DFT results

ωB97X-V gives the transition state of the gas-phase ligand exchange WOF4 + Si2H6 → WH(O)F3 + SiH3SiH2F (singlet path) a length of the breaking W–F bond of 2.11 Å, a Mayer bond order of the breaking W–F bond of 0.40, a length of the breaking Si–H bond of 1.71 Å, a Mayer bond order of the breaking Si–H bond of 0.45, an incipient W–H bond distance of 1.85 Å and a Mayer's bond order for the nascent tungsten-hydrogen bond of 0.48.
HSE06 on r2SCAN geometries gives an O atom (bonded to 2 In and 1 Ga; 3.15 Å from the defect) at an O vacancy (charge +2; the missing O was bonded to 2 In and 1 Ga; nearest metals In at 2.1 Å, In at 2.4 Å, Ga at 2.6 Å, Ga at 3.6 Å and In at 3.7 Å) in In-Ga-O in the amorphous phase (In:Ga at. ratio 1:1) (remark: such values missed their lab check; a learned potential made the glass; includes a lasting rearrangement of the glass) a ¹⁷O quadrupolar coupling constant C_Q of 5.61 MHz.
HSE06+rVV10 on r2SCAN+rVV10 geometries gives K single atom on free-standing 1L h-BN with a four-atom vacancy cluster (one N plus three neighbours) terminated by 6 H, one per rim atom (remark: not checked against measurements) a through-sheet diffusion barrier from where the atom lands of 1.75 eV.
DD-r2SCAN predicts that Sn on Hf's site next to a vacancy of O in monoclinic HfO2 (P21/c) (in its lowest form at each charge) (remark: not checked against measurements) has a lowest eigenvalue of the elastic dipole tensor in charge state 0 (positive for lattice expansion) of -4.2 eV, a middle principal value of the elastic dipole tensor P$_{ij}$ at q = 0 (positive = expands the crystal) of -0.1 eV and a largest principal value of the elastic dipole tensor in charge state 0 (positive for lattice expansion) of 1.9 eV.